First-principles data

periodic stack of TiO2 and SnO2 (001) layers sharing one rutile lattice, period of 1 + 3 cation planes, relaxed to zero stress by DFT (PBEsol) (remark: not checked against measurements) => energy relative to 0.25 rutile TiO2 + 0.75 rutile SnO2 70.6 meV per formula unit